Simulation summary

niobium(V) oxide [P21/m, monoclinic] by r2SCAN+rVV10 (remark: doubtful) → hole mass (harmonic mean over directions) 2.863 m_e
In3PdRh2Y3 (10-10) surface [P-62m, hexagonal], 19.4 Å thick film by rev-vdW-DF2 → work function 3.59 eV